DFT results

Compound	Space group	Theory	Result
tetragonal Y2Ni2O3S3	P-4m2, No. 115	PBEsol	lattice constant a 3.641 Å; cell length c 10.96 Å; crystal density 5.022 g/cm3; mean nearest-neighbour (NN) spacing 2.143 Å
lead-tin yellow type I (Pb2SnO4)	P42/mbc, No. 135	SevenNet-l3i5 (machine-learned potential)	average volume per atom 18.3 Å3/atom